First-principles data

Formula; System; Method; Remark; Result
clean TiO₂ anatase (101); ordered monolayer of the carboxylic acid C3H6O2 (R-COOH → RCOO* + H*, R = ethyl, H* on a surface anion), 3.45 molecules/nm², 2 per cell; BEEF-vdW on rev-vdW-DF2 geometries; not checked against measurements; monolayer formation energy per molecule from the uncoated substrate and the vapor (negative values favorable) -1.02 eV
clean copper (111) surface; ordered monolayer of the carboxylic acid C12H22O2 (R-COOH → RCOO* + ½ H2, R = undec-10-enyl), 3.64 molecules/nm², 1 per cell; r²SCAN+rVV10 on rev-vdW-DF2 geometries; not checked against measurements; "monolayer formation energy per molecule from the uncoated substrate and the vapor (negative values favorable) -1.65 eV; surface work function prior to functionalisation 4.95 eV"
bare m-HfO₂(1̄11) surface; ordered monolayer of the phosphonic acid C12H27O3P (R-PO(OH)2 → RPO3H* + H*, R = dodecyl, H* on a surface anion), 2.29 molecules/nm², 1 per cell; rev-vdW-DF2; "not checked against measurements; protons moved, so the layer isn't quite the equation's product"; "monolayer formation energy per molecule from the uncoated substrate and the vapor (negative values favorable) -4.39 eV; grafting energy per unit area from the vapour onto the ungrafted surface (negative = favourable) -10.1 eV/nm²"
pristine (0001) face of the α polymorph of Al₂O₃; ordered monolayer of the alcohol C18H38O (R-OH → RO* + H*, R = octadecyl, H* on a surface anion), 2.56 molecules/nm², 1 per cell; BEEF-vdW on rev-vdW-DF2 geometries; not checked against measurements; monolayer formation energy per molecule from the uncoated substrate and the vapor (negative values favorable) -2.68 eV